First-principles data

crystal	symmetry	theory	E_form [eV/atom]
tetragonal CaSbO2I	I4mm, #107	r2SCAN+rVV10	-2.03
monoclinic K5Ti3O6F5	P2_1, #4	r2SCAN+rVV10	-3.14